Simulation summary

[DD-PBE0 on HSE06 geometries] wurtzite GaN (P63mc), B on Ga's site next to Mn on Ga's site, charge 0, spin 2, about C1 symmetry, nucleus: Ga with 4 N at 1.95 to 1.96 Å, 3.18 Å from the atom with the most spin (remark: the sign means little, as η is near 1): quadrupole coupling eQVzz/h of ⁶⁹Ga = 1.57 MHz